r2SCAN predicts that Cr on the Al site (CrAl) in wurtzite aluminium nitride (P6$_3$mc) (q = -1, 4 unpaired spins) has a minimum chromium–nitrogen separation r$_{min}$ of 2.02 Å, a radial force constant of the shortest Cr–N pair of 8.8 eV/Å², a Cr–N distance (2nd to 4th nearest N atoms) of 2.06 Å and a radial force constant k$_r$ between Cr and each of the 2nd to 4th closest neighbouring N atoms of 5.0 eV/Å².